Relaxed structures from a DFT study of the reaction O-Zr(NEtMe)3* + H2S → O-Zr(NEtMe)2(SH)* + HNEtMe (co-reactant's ligand exchange; following O-H* + Zr(NEtMe)4 → O-Zr(NEtMe)3* + HNEtMe; the grafted Zr is bonded to one O and one OH of the surface) on α-cristobalite SiO2(101) with 4.9 single silanols per nm²

They can include metastable forms, forms that only their symmetry keeps from distorting, and reference structures, such as a clean host or a free molecule. Many lattices were held, and may come from another functional. Learned potentials proposed many of the starting structures, and made any amorphous part.

A slab (9 C, 41 H, 3 N, 64 O, 1 S, 32 Si and 1 Zr atoms), relaxed in r2SCAN+rVV10 with the first 40 atoms held:
151
Lattice="12.8567 0 0 -2.0524 12.6918 0 0 0 27.5" pbc="T T F"
H 7.08 2.814 6
H 3.353 5.987 6
H -0.375 9.16 6
H 8.755 12.333 6
H 1.73 0.184 6.474
H 10.859 3.357 6.474
H 7.132 6.53 6.474
H 3.405 9.703 6.474
O 5.86 1.102 7.332
O 2.133 4.275 7.332
O 11.262 7.448 7.332
O 7.535 10.621 7.332
Si 6.589 2.542 7.355
Si 2.862 5.715 7.355
Si -0.866 8.888 7.355
Si 8.264 12.061 7.355
Si 2.254 0.295 7.843
O 9.267 0.518 7.773
Si 11.383 3.467 7.843
O 5.539 3.691 7.773
Si 7.656 6.64 7.843
O 1.812 6.864 7.773
Si 3.929 9.813 7.843
O 10.941 10.037 7.773
O 0 2.816 7.898
O 9.129 5.989 7.898
O 5.402 9.162 7.898
O 1.675 12.335 7.898
Si 5.232 0.017 8.345
O 2.383 1.84 8.29
Si 1.505 3.19 8.345
O 11.512 5.013 8.29
Si 10.634 6.363 8.345
O 7.785 8.186 8.29
Si 6.907 9.536 8.345
O 4.058 11.358 8.29
O 7.806 2.577 8.414
O 4.078 5.75 8.414
O 0.351 8.923 8.414
O 9.481 12.096 8.414
Si 5.379 4.891 8.85
Si 9.108 1.721 8.851
O 10.408 2.678 8.866
O 6.679 5.85 8.864
Si 1.651 8.063 8.853
O 2.953 9.02 8.865
Si 10.783 11.239 8.852
O -0.776 12.198 8.865
O 5.219 0.686 9.812
O 1.52 3.829 9.825
O 10.659 7.007 9.823
O 6.895 10.182 9.829
O 5.201 4.29 10.338
O 1.464 7.453 10.337
O 10.602 10.659 10.35
O 8.943 1.144 10.356
O 9.178 5.358 11.231
O 1.702 11.727 11.218
Si 4.529 0.453 11.252
O 0.045 2.191 11.26
Si 0.848 3.602 11.269
Si 9.978 6.766 11.258
O 5.441 8.55 11.279
Si 6.238 9.956 11.284
O 3.54 1.673 11.622
O -0.168 4.821 11.585
O 8.957 7.976 11.584
O 5.24 11.17 11.659
Si 9.411 1.382 11.889
Si 5.664 4.534 11.87
Si 1.933 7.705 11.868
Si 11.093 10.874 11.881
O 3.395 7.075 12.147
O -0.303 10.257 12.145
O 10.866 0.758 12.202
O 9.526 2.949 12.25
O 7.132 3.916 12.152
O 5.8 6.109 12.187
O 2.066 9.277 12.173
O -1.665 12.444 12.249
O 5.727 0.481 12.344
Si 12.427 1.134 12.399
O 1.991 3.626 12.408
Si 8.676 4.316 12.374
O 11.125 6.788 12.399
Si 4.941 7.462 12.381
O 7.424 9.972 12.39
Si 1.255 10.666 12.381
Si -0.394 5.939 12.738
Si 8.748 9.105 12.721
Si 4.991 12.345 12.741
O 8.34 0.618 12.839
Si 3.327 2.786 12.797
O 4.601 3.793 12.83
O 0.867 6.947 12.829
O 10.013 10.102 12.818
O 8.913 5.001 13.837
O 1.606 11.298 13.796
O -0.179 1.788 13.871
O 5.165 8.056 13.877
H 0.738 1.771 14.192
O 3.016 2.131 14.229
H 9.826 4.965 14.161
O -0.739 5.216 14.159
H 6.083 8.158 14.161
O 8.418 8.398 14.16
O 4.623 11.76 14.229
H 6.11 1.836 14.251
H -0.307 4.373 14.345
H 8.772 7.511 14.308
H 7.976 11.899 14.57
H 2.9 8.997 14.733
H 5.378 11.458 14.784
H 3.728 1.76 14.87
H -0.987 10.33 15.034
H 1.843 0.015 15.072
H 10.528 11.483 15.146
C 6.027 1.978 15.329
H 5.851 3.051 15.488
H 7.851 10.196 15.498
Zr 2.491 11.791 15.551
H 2.545 7.566 15.682
C 2.571 8.657 15.721
C -1.462 11.079 15.675
S 7.435 11.457 15.718
H 6.999 1.731 15.784
N 4.935 1.177 15.887
H 1.549 9.013 15.9
C -0.474 12.193 16.004
H 1.086 0.254 16.646
H 4.523 8.721 16.635
H 11.026 10.58 16.575
N 0.753 11.728 16.638
H 3.895 3.591 16.722
C 3.52 9.151 16.8
N 3.588 10.599 16.813
H 2.64 2.374 16.982
C 4.646 1.622 17.266
C 3.608 2.735 17.34
H 5.585 1.957 17.733
H 3.185 8.784 17.787
H 4.474 12.208 17.84
H 4.291 0.776 17.865
H 5.43 10.719 17.854
C 4.402 11.116 17.89
C 0.549 11.271 17.994
H -0.131 10.408 18.054
H 3.487 3.083 18.37
H 1.501 10.968 18.437
H 0.115 12.066 18.625
H 3.991 10.852 18.879

A slab (9 C, 41 H, 3 N, 64 O, 1 S, 32 Si and 1 Zr atoms), relaxed in r2SCAN+rVV10 with the first 40 atoms held:
151
Lattice="12.8567 0 0 -2.0524 12.6918 0 0 0 27.5" pbc="T T F"
H 7.08 2.814 6
H 3.353 5.987 6
H -0.375 9.16 6
H 8.755 12.333 6
H 1.73 0.184 6.474
H 10.859 3.357 6.474
H 7.132 6.53 6.474
H 3.405 9.703 6.474
O 5.86 1.102 7.332
O 2.133 4.275 7.332
O 11.262 7.448 7.332
O 7.535 10.621 7.332
Si 6.589 2.542 7.355
Si 2.862 5.715 7.355
Si -0.866 8.888 7.355
Si 8.264 12.061 7.355
Si 2.254 0.295 7.843
O 9.267 0.518 7.773
Si 11.383 3.467 7.843
O 5.539 3.691 7.773
Si 7.656 6.64 7.843
O 1.812 6.864 7.773
Si 3.929 9.813 7.843
O 10.941 10.037 7.773
O 0 2.816 7.898
O 9.129 5.989 7.898
O 5.402 9.162 7.898
O 1.675 12.335 7.898
Si 5.232 0.017 8.345
O 2.383 1.84 8.29
Si 1.505 3.19 8.345
O 11.512 5.013 8.29
Si 10.634 6.363 8.345
O 7.785 8.186 8.29
Si 6.907 9.536 8.345
O 4.058 11.358 8.29
O 7.806 2.577 8.414
O 4.078 5.75 8.414
O 0.351 8.923 8.414
O 9.481 12.096 8.414
Si 1.647 8.063 8.847
Si 10.785 11.239 8.85
Si 9.108 1.72 8.851
O 10.408 2.677 8.865
Si 5.378 4.893 8.852
O 6.681 5.849 8.865
O 2.954 9.016 8.867
O -0.775 12.199 8.864
O 5.232 0.679 9.816
O 1.539 3.82 9.829
O 10.645 7.003 9.827
O 6.914 10.16 9.837
O 1.414 7.451 10.321
O 10.615 10.656 10.345
O 8.945 1.133 10.352
O 5.189 4.323 10.351
O 0.08 2.153 11.24
O 1.767 11.661 11.2
Si 4.566 0.402 11.259
Si 0.881 3.564 11.275
O 9.228 5.324 11.259
Si 10.007 6.744 11.282
O 5.479 8.503 11.294
Si 6.287 9.905 11.299
O -0.139 4.77 11.61
O 8.978 7.936 11.649
O 3.559 1.595 11.662
O 5.269 11.106 11.676
Si 1.944 7.648 11.835
Si 9.437 1.35 11.88
Si 5.678 4.511 11.883
Si -1.723 10.86 11.868
O 3.41 6.992 11.999
O 7.15 3.881 12.096
O -0.263 10.223 12.102
O 10.897 0.72 12.161
O 2.112 9.212 12.189
O -1.61 12.427 12.247
O 9.544 2.912 12.262
O 5.806 6.071 12.294
O 5.766 0.42 12.351
Si 12.455 1.103 12.379
O 2.024 3.564 12.415
Si 8.686 4.278 12.378
O 11.183 6.765 12.39
Si 4.924 7.418 12.369
O 7.466 9.922 12.405
Si 1.295 10.607 12.355
Si 5.036 12.292 12.746
O 8.381 0.568 12.835
Si 3.359 2.73 12.817
O 4.636 3.729 12.834
Si -0.36 5.897 12.754
O 0.916 6.892 12.832
Si 8.812 9.092 12.772
O 10.059 10.109 12.814
O 1.638 11.24 13.776
O -0.184 1.766 13.854
O 8.832 4.934 13.858
O 5.104 7.992 13.881
H 4.701 8.836 14.113
H 0.72 1.734 14.205
H 6.152 1.791 14.246
H 9.732 5.051 14.193
O -0.696 5.19 14.182
O 4.693 11.684 14.235
O 3.06 2.099 14.265
H -0.345 4.303 14.328
O 8.688 8.478 14.272
H 8.148 7.686 14.376
H 8.03 11.973 14.573
H 2.513 8.648 14.791
H 5.484 11.5 14.8
H 3.772 1.725 14.886
H -1.002 10.306 15.035
H -0.188 12.675 15.047
H 10.533 11.478 15.143
C 6.107 1.893 15.331
H 7.876 10.224 15.408
H 5.937 2.96 15.534
Zr 2.5 11.717 15.529
H 7.096 1.633 15.741
C -1.46 11.069 15.672
S 7.492 11.484 15.704
C 2.201 8.453 15.823
N 5.037 1.072 15.897
H 2.034 7.377 15.91
H 1.243 8.959 15.984
C -0.458 12.173 15.984
H 1.116 0.248 16.62
H 11.025 10.583 16.577
N 0.766 11.698 16.619
H 4.181 8.358 16.679
N 3.507 10.351 16.692
C 3.246 8.929 16.818
H 3.984 3.417 16.876
H 2.77 2.154 17.119
C 4.802 1.451 17.304
C 3.738 2.528 17.464
H 4.66 11.903 17.534
H 5.434 10.312 17.578
H 5.752 1.79 17.745
C 4.465 10.83 17.665
H 2.904 8.703 17.844
H 4.496 0.572 17.887
C 0.564 11.256 17.981
H -0.133 10.407 18.055
H 1.513 10.938 18.42
H 3.639 2.828 18.512
H 0.154 12.066 18.608
H 4.112 10.682 18.7

A slab (9 C, 41 H, 3 N, 64 O, 1 S, 32 Si and 1 Zr atoms), relaxed in r2SCAN+rVV10 with the first 40 atoms held:
151
Lattice="12.8567 0 0 -2.0524 12.6918 0 0 0 27.5" pbc="T T F"
H 7.08 2.814 6
H 3.353 5.987 6
H -0.375 9.16 6
H 8.755 12.333 6
H 1.73 0.184 6.474
H 10.859 3.357 6.474
H 7.132 6.53 6.474
H 3.405 9.703 6.474
O 5.86 1.102 7.332
O 2.133 4.275 7.332
O 11.262 7.448 7.332
O 7.535 10.621 7.332
Si 6.589 2.542 7.355
Si 2.862 5.715 7.355
Si -0.866 8.888 7.355
Si 8.264 12.061 7.355
Si 2.254 0.295 7.843
O 9.267 0.518 7.773
Si 11.383 3.467 7.843
O 5.539 3.691 7.773
Si 7.656 6.64 7.843
O 1.812 6.864 7.773
Si 3.929 9.813 7.843
O 10.941 10.037 7.773
O 0 2.816 7.898
O 9.129 5.989 7.898
O 5.402 9.162 7.898
O 1.675 12.335 7.898
Si 5.232 0.017 8.345
O 2.383 1.84 8.29
Si 1.505 3.19 8.345
O 11.512 5.013 8.29
Si 10.634 6.363 8.345
O 7.785 8.186 8.29
Si 6.907 9.536 8.345
O 4.058 11.358 8.29
O 7.806 2.577 8.414
O 4.078 5.75 8.414
O 0.351 8.923 8.414
O 9.481 12.096 8.414
Si 9.101 1.721 8.84
O 10.409 2.669 8.87
Si 5.381 4.893 8.852
O 6.681 5.851 8.864
Si 1.651 8.063 8.853
O 2.953 9.02 8.865
Si 10.782 11.239 8.858
O -0.774 12.196 8.865
O 5.227 0.675 9.817
O 1.537 3.796 9.841
O 10.665 7.001 9.826
O 6.927 10.181 9.826
O 8.85 1.132 10.323
O 1.466 7.454 10.339
O 5.217 4.317 10.351
O 10.599 10.686 10.367
O 9.259 5.295 11.239
O 5.492 8.488 11.223
O 1.727 11.706 11.232
Si 4.555 0.433 11.264
O 0.112 2.148 11.315
Si 0.906 3.562 11.305
Si 10.016 6.727 11.271
Si 6.269 9.903 11.268
O -0.12 4.777 11.612
O 8.971 7.911 11.617
O 5.233 11.085 11.644
O 3.576 1.649 11.653
Si 9.398 1.313 11.827
Si 5.704 4.528 11.882
Si 1.949 7.691 11.868
Si 11.084 10.863 11.908
O 10.855 0.642 11.966
O 7.177 3.907 12.131
O 3.423 7.074 12.123
O -0.302 10.255 12.138
O 9.544 2.863 12.247
O 2.069 9.26 12.193
O 5.768 0.443 12.347
O 5.828 6.095 12.258
Si 12.358 1.097 12.381
O 2.051 3.597 12.441
Si 8.73 4.255 12.371
O 11.174 6.759 12.4
Si 4.967 7.455 12.367
O 7.436 9.927 12.392
Si 1.256 10.65 12.387
O -1.702 12.414 12.363
Si 8.753 9.051 12.745
Si 5.015 12.268 12.715
O 8.368 0.533 12.814
Si 3.387 2.759 12.838
O 4.661 3.769 12.84
Si -0.352 5.902 12.754
O 0.906 6.915 12.838
O 10.022 10.046 12.829
O 12.395 1.843 13.825
O 8.975 4.911 13.845
O 5.181 8.153 13.828
O 1.595 11.274 13.812
H 9.896 4.907 14.148
H 6.274 1.803 14.212
O -0.697 5.18 14.176
H 6.088 8.121 14.167
O 8.392 8.367 14.181
O 4.672 11.659 14.203
O 3.167 2.11 14.281
H -0.289 4.318 14.331
H 8.803 7.519 14.385
H 4.981 10.776 14.447
H 11.937 1.375 14.544
H 8.311 11.835 14.454
H 3.906 1.791 14.889
H 2.533 8.673 14.859
H 9.239 0.554 15.132
H -0.765 10.224 15.063
H -0.304 12.69 15.128
H 10.61 11.165 15.223
C 6.241 1.92 15.296
H 6.092 2.993 15.485
Zr 2.499 11.808 15.532
S 8.255 12.565 15.581
H 7.232 1.653 15.705
C -1.318 10.89 15.731
N 5.174 1.122 15.885
C 2.265 8.536 15.912
H 2.09 7.469 16.07
H 1.325 9.064 16.103
C -0.483 12.126 16.051
H 4.3 8.48 16.61
H -1.586 10.331 16.631
N 3.618 10.464 16.617
H 1 0.111 16.713
N 0.798 11.801 16.672
C 3.376 9.047 16.813
H 4.139 3.472 16.877
H 2.928 2.209 17.123
H 5.689 10.422 17.091
H 4.925 12.015 17.193
C 4.96 1.506 17.293
C 4.76 10.945 17.372
C 3.897 2.583 17.465
H 5.918 1.844 17.719
H 4.666 0.628 17.884
H 3.122 8.852 17.871
C 0.675 11.418 18.062
H -0.003 10.564 18.208
H 3.806 2.88 18.514
H 4.624 10.807 18.457
H 1.651 11.129 18.463
H 0.288 12.249 18.674

A slab (9 C, 41 H, 3 N, 64 O, 1 S, 32 Si and 1 Zr atoms), relaxed in r2SCAN+rVV10 with the first 40 atoms held:
151
Lattice="12.8567 0 0 -2.0524 12.6918 0 0 0 27.5" pbc="T T F"
H 7.08 2.814 6
H 3.353 5.987 6
H -0.375 9.16 6
H 8.755 12.333 6
H 1.73 0.184 6.474
H 10.859 3.357 6.474
H 7.132 6.53 6.474
H 3.405 9.703 6.474
O 5.86 1.102 7.332
O 2.133 4.275 7.332
O 11.262 7.448 7.332
O 7.535 10.621 7.332
Si 6.589 2.542 7.355
Si 2.862 5.715 7.355
Si -0.866 8.888 7.355
Si 8.264 12.061 7.355
Si 2.254 0.294 7.843
O 9.266 0.518 7.774
Si 11.383 3.467 7.843
O 5.539 3.691 7.774
Si 7.656 6.64 7.843
O 1.812 6.864 7.774
Si 3.929 9.813 7.843
O 10.942 10.037 7.774
O 0 2.816 7.898
O 9.129 5.989 7.898
O 5.402 9.162 7.898
O 1.675 12.335 7.898
Si 5.232 0.017 8.345
O 2.383 1.84 8.29
Si 1.505 3.19 8.345
O 11.512 5.013 8.29
Si 10.634 6.363 8.345
O 7.785 8.186 8.29
Si 6.907 9.536 8.345
O 4.058 11.358 8.29
O 7.806 2.577 8.414
O 4.078 5.75 8.414
O 0.351 8.923 8.414
O 9.48 12.096 8.414
Si 9.108 1.721 8.852
O 10.408 2.678 8.866
Si 5.378 4.891 8.851
O 6.679 5.851 8.865
Si 1.651 8.063 8.853
O 2.953 9.021 8.865
Si 10.783 11.239 8.852
O -0.776 12.198 8.865
O 5.219 0.687 9.811
O 1.518 3.832 9.824
O 10.658 7.007 9.824
O 6.895 10.182 9.83
O 5.201 4.293 10.34
O 1.466 7.453 10.337
O 10.6 10.657 10.348
O 8.947 1.142 10.357
O 9.172 5.365 11.235
O 1.695 11.735 11.219
Si 4.525 0.459 11.251
O 0.04 2.2 11.262
Si 0.845 3.61 11.268
Si 9.975 6.771 11.259
O 5.438 8.553 11.281
Si 6.235 9.958 11.284
O 3.539 1.68 11.618
O -0.169 4.832 11.583
O 8.959 7.985 11.582
O 5.237 11.173 11.658
Si 9.411 1.384 11.89
Si 5.661 4.537 11.873
Si 1.932 7.71 11.868
Si 11.091 10.878 11.879
O -0.307 10.259 12.146
O 10.866 0.763 12.213
O 9.523 2.953 12.245
O 7.129 3.92 12.158
O 5.796 6.112 12.192
O 3.393 7.08 12.155
O 2.065 9.283 12.166
O -1.664 12.45 12.237
O 5.724 0.484 12.343
Si 12.429 1.139 12.4
O 1.989 3.636 12.405
Si 8.673 4.319 12.376
O 11.121 6.792 12.402
Si 4.939 7.466 12.386
O 7.42 9.976 12.391
Si 1.251 10.67 12.379
Si -0.395 5.946 12.739
Si 8.747 9.113 12.721
Si 4.988 12.348 12.74
O 8.338 0.621 12.838
Si 3.322 2.791 12.795
O 4.598 3.797 12.834
O 0.863 6.958 12.83
O 10.01 10.113 12.819
O 8.914 4.996 13.842
O 1.601 11.298 13.796
O -0.165 1.783 13.874
O 5.167 8.063 13.88
H 0.758 1.781 14.178
O 3.004 2.132 14.223
H 9.828 4.961 14.161
O -0.736 5.223 14.161
H 6.087 8.166 14.16
O 8.418 8.404 14.16
O 4.619 11.765 14.229
H 6.098 1.813 14.254
H 8.787 7.526 14.316
H -0.291 4.389 14.353
H 7.973 11.891 14.564
H 2.869 8.954 14.738
H 5.373 11.455 14.779
H 3.716 1.759 14.872
H -1.023 10.381 15.032
H 1.874 0.048 15.105
H 10.532 11.58 15.144
C 6.006 1.969 15.328
H 5.846 3.046 15.471
H 7.852 10.191 15.497
Zr 2.483 11.79 15.549
H 2.527 7.533 15.711
C 2.551 8.625 15.733
C -1.478 11.139 15.676
S 7.431 11.451 15.713
H 6.969 1.713 15.798
N 4.895 1.191 15.885
H 1.532 8.983 15.919
C -0.457 12.215 16.027
H 4.514 8.704 16.624
H 10.984 10.643 16.567
N 0.757 11.703 16.648
H 1.128 0.279 16.684
H 4.032 3.691 16.68
C 3.511 9.133 16.797
N 3.576 10.581 16.792
H 2.671 2.59 16.909
C 4.598 1.666 17.252
C 3.657 2.865 17.291
H 4.15 0.852 17.832
H 5.545 1.923 17.753
H 3.19 8.777 17.791
H 5.427 10.739 17.811
H 4.448 12.213 17.796
C 4.393 11.118 17.856
H -0.143 10.33 18.003
C 0.539 11.193 17.984
H 3.541 3.228 18.316
H 1.486 10.874 18.423
H 0.099 11.964 18.64
H 3.997 10.858 18.851

A slab (6 C, 32 H, 2 N, 64 O, 1 S, 32 Si and 1 Zr atoms), relaxed in r2SCAN+rVV10 with the first 40 atoms held:
138
Lattice="12.8567 0 0 -2.0524 12.6918 0 0 0 27.5" pbc="T T F"
H 7.08 2.814 6
H 3.353 5.987 6
H -0.375 9.16 6
H 8.755 12.333 6
H 1.73 0.184 6.474
H 10.859 3.357 6.474
H 7.132 6.53 6.474
H 3.405 9.703 6.474
O 5.86 1.102 7.332
O 2.133 4.275 7.332
O 11.262 7.448 7.332
O 7.535 10.621 7.332
Si 6.589 2.542 7.355
Si 2.862 5.715 7.355
Si -0.866 8.888 7.355
Si 8.264 12.061 7.355
Si 2.254 0.295 7.843
O 9.267 0.518 7.773
Si 11.383 3.467 7.843
O 5.539 3.691 7.773
Si 7.656 6.64 7.843
O 1.812 6.864 7.773
Si 3.929 9.813 7.843
O 10.941 10.037 7.773
O 0 2.816 7.898
O 9.129 5.989 7.898
O 5.402 9.162 7.898
O 1.675 12.335 7.898
Si 5.232 0.017 8.345
O 2.383 1.84 8.29
Si 1.505 3.19 8.345
O 11.512 5.013 8.29
Si 10.634 6.363 8.345
O 7.785 8.186 8.29
Si 6.907 9.536 8.345
O 4.058 11.358 8.29
O 7.806 2.577 8.414
O 4.078 5.75 8.414
O 0.351 8.923 8.414
O 9.481 12.096 8.414
Si 1.651 8.063 8.848
Si 9.107 1.72 8.855
O 10.408 2.676 8.865
Si 5.379 4.893 8.853
O 6.681 5.849 8.864
O 2.952 9.022 8.865
Si 10.78 11.238 8.855
O -0.775 12.194 8.864
O 5.216 0.659 9.83
O 1.513 3.843 9.815
O 10.656 7.01 9.822
O 6.931 10.189 9.819
O 1.464 7.44 10.326
O 8.931 1.15 10.361
O 5.196 4.328 10.356
O 10.583 10.662 10.352
O 0.07 2.175 11.245
O 9.186 5.354 11.229
O 5.436 8.543 11.206
Si 4.542 0.456 11.286
Si 0.835 3.605 11.253
Si 9.973 6.771 11.257
Si 6.245 9.944 11.251
O 1.684 11.746 11.286
O 3.57 1.694 11.643
O -0.201 4.805 11.573
O 8.951 7.979 11.581
O 5.234 11.159 11.587
Si 9.399 1.376 11.898
Si 5.663 4.568 11.889
Si 1.923 7.696 11.856
Si 11.061 10.866 11.889
O 3.397 7.096 12.144
O -0.335 10.241 12.139
O 10.867 0.775 12.179
O 7.127 3.947 12.158
O 5.798 6.141 12.238
O 2.042 9.27 12.157
O 9.499 2.942 12.273
O -1.679 12.435 12.261
O 5.742 0.466 12.384
Si 12.426 1.134 12.393
O 1.994 3.665 12.373
Si 8.675 4.326 12.381
O 11.124 6.793 12.396
Si 4.94 7.502 12.355
O 7.393 9.954 12.391
Si 1.216 10.645 12.397
Si -0.406 5.925 12.729
Si 8.722 9.093 12.737
Si 5.007 12.295 12.71
O 8.335 0.585 12.838
Si 3.322 2.832 12.782
O 4.6 3.825 12.85
O 0.865 6.921 12.808
O 9.988 10.093 12.83
O 8.914 5.026 13.835
O 5.181 8.214 13.807
O -0.171 1.814 13.852
O 1.541 11.205 13.854
H 6.091 8.165 14.14
O 8.367 8.358 14.15
O 4.677 11.553 14.15
H 0.747 1.807 14.167
O 2.944 2.202 14.219
H 9.82 4.977 14.176
O -0.739 5.201 14.151
H -0.347 4.334 14.312
H 8.722 7.471 14.289
H 4.997 10.644 14.263
H 2.317 8.445 14.672
H 3.668 1.918 14.834
H -0.974 10.587 15.11
H 6.23 1.414 15.206
H 2.126 0.137 15.455
Zr 2.575 11.494 15.549
H 10.684 11.839 15.484
C 2.119 8.239 15.728
H 1.879 7.178 15.817
C -1.33 11.269 15.888
H 1.235 8.811 16.03
S 5.245 1.21 16.098
H 4.189 7.992 16.25
C -0.208 12.209 16.316
N 3.659 10.012 16.438
C 3.33 8.603 16.565
H 5.758 9.834 16.694
H -1.703 10.672 16.723
N 0.986 11.519 16.804
H 5.091 11.441 17.04
H 1.485 0.216 17.088
C 4.891 10.367 17.12
H 3.146 8.36 17.626
H 0.042 10.131 18.106
C 0.814 10.914 18.108
H 4.849 10.118 18.19
H 1.751 10.457 18.434
H 0.521 11.664 18.858

A slab (6 C, 32 H, 2 N, 64 O, 1 S, 32 Si and 1 Zr atoms), relaxed in r2SCAN+rVV10 with the first 40 atoms held:
138
Lattice="12.8567 0 0 -2.0524 12.6918 0 0 0 27.5" pbc="T T F"
H 7.08 2.814 6
H 3.353 5.987 6
H -0.375 9.16 6
H 8.755 12.333 6
H 1.73 0.184 6.474
H 10.859 3.357 6.474
H 7.132 6.53 6.474
H 3.405 9.703 6.474
O 5.86 1.102 7.332
O 2.133 4.275 7.332
O 11.262 7.448 7.332
O 7.535 10.621 7.332
Si 6.589 2.542 7.355
Si 2.862 5.715 7.355
Si -0.866 8.888 7.355
Si 8.264 12.061 7.355
Si 2.254 0.295 7.843
O 9.267 0.518 7.773
Si 11.383 3.467 7.843
O 5.539 3.691 7.773
Si 7.656 6.64 7.843
O 1.812 6.864 7.773
Si 3.929 9.813 7.843
O 10.941 10.037 7.773
O 0 2.816 7.898
O 9.129 5.989 7.898
O 5.402 9.162 7.898
O 1.675 12.335 7.898
Si 5.232 0.017 8.345
O 2.383 1.84 8.29
Si 1.505 3.19 8.345
O 11.512 5.013 8.29
Si 10.634 6.363 8.345
O 7.785 8.186 8.29
Si 6.907 9.536 8.345
O 4.058 11.358 8.29
O 7.806 2.577 8.414
O 4.078 5.75 8.414
O 0.351 8.923 8.414
O 9.481 12.096 8.414
Si 1.651 8.063 8.849
Si 9.108 1.72 8.855
O 10.408 2.677 8.866
Si 5.379 4.893 8.853
O 6.681 5.85 8.864
O 2.952 9.022 8.865
Si 10.781 11.237 8.856
O -0.775 12.195 8.865
O 5.215 0.656 9.832
O 1.512 3.844 9.815
O 10.655 7.01 9.822
O 6.932 10.19 9.819
O 1.466 7.442 10.328
O 8.934 1.149 10.361
O 5.197 4.329 10.357
O 10.587 10.661 10.354
O 0.065 2.182 11.247
O 9.179 5.364 11.234
O 5.434 8.548 11.211
Si 4.541 0.459 11.288
Si 0.833 3.61 11.252
Si 9.971 6.778 11.258
Si 6.245 9.949 11.251
O 1.681 11.751 11.3
O 3.571 1.701 11.639
O -0.201 4.812 11.571
O 8.954 7.991 11.579
O 5.234 11.167 11.583
Si 9.401 1.379 11.898
Si 5.662 4.57 11.892
Si 1.924 7.698 11.859
Si 11.063 10.87 11.892
O -0.334 10.244 12.147
O 10.868 0.779 12.186
O 7.125 3.949 12.165
O 5.797 6.144 12.238
O 3.397 7.1 12.151
O 2.043 9.273 12.158
O 9.498 2.947 12.265
O -1.677 12.44 12.257
O 5.741 0.471 12.387
Si 12.427 1.139 12.396
O 1.991 3.671 12.372
Si 8.674 4.329 12.384
O 11.122 6.798 12.396
Si 4.94 7.506 12.359
O 7.392 9.963 12.392
Si 1.217 10.646 12.407
Si -0.408 5.931 12.728
Si 8.722 9.102 12.738
Si 5.007 12.301 12.708
O 8.334 0.591 12.838
Si 3.319 2.836 12.78
O 0.865 6.926 12.812
O 9.988 10.102 12.835
O 4.597 3.829 12.852
O 8.919 5.022 13.841
O 5.186 8.215 13.812
O -0.162 1.814 13.856
O 1.547 11.197 13.867
O -0.744 5.205 14.149
H 6.098 8.167 14.138
O 8.362 8.366 14.148
O 4.68 11.553 14.146
H 0.76 1.808 14.163
O 2.938 2.199 14.213
H 9.829 4.977 14.171
H -0.339 4.345 14.317
H 8.73 7.486 14.296
H 5.009 10.647 14.258
H 2.379 8.455 14.694
H 3.668 1.916 14.822
H 6.255 1.444 15.134
H -0.016 12.625 15.338
Zr 2.592 11.523 15.549
C 2.16 8.259 15.748
H 1.929 7.196 15.845
S 5.287 1.245 16.046
H 1.263 8.825 16.025
H 4.223 8.041 16.314
H -1.029 11.664 16.407
C -0.16 12.343 16.39
N 3.662 10.055 16.474
C 3.35 8.645 16.607
H 0.713 1.42 16.779
H 5.756 9.906 16.786
N 1.025 11.613 16.837
H 5.062 11.512 17.082
C 1.581 0.904 17.201
H 2.43 1.593 17.192
C 4.873 10.436 17.18
H 3.148 8.407 17.667
C 0.869 11.013 18.145
H 1.346 0.664 18.241
H -0.046 10.4 18.189
H 4.806 10.209 18.254
H 1.724 10.371 18.364
H 0.8 11.762 18.945
